compound & space group & theory & computed band gap [eV] \\
\hline
NaCr$_2$S$_4$ (sodium chromium sulfide) & C2/m & PBE & 0.00 \\
Li5CuS3 & Amm2 & HSE06 & 3.84 \\
Y-Fe-Co compound Y$_2$Fe$_{12}$Co$_5$ & R$\bar{3}$m & r²SCAN & 0.00 \\
RbXeF$_7$ & Cm & r²SCAN & 3.34 \\